r2SCAN ΔSCF on r2SCAN+rVV10 geometries gives an I atom (bonded to Si of the surface) of reacted SiH2I2 (split into H2ISi (on N and Si) and I (on Si)) on beta-Si3N4 (0001) (clean surface) (coverage 0.67 per nm²) (remark: its lab check passed, but had no case like this; the surface is metastable, as it has a lower form; other products may be lower) an I 3d5/2 binding energy (referenced to the vacuum level of the adsorbate-free surface, calibrated to one measured line) of 625.42 eV.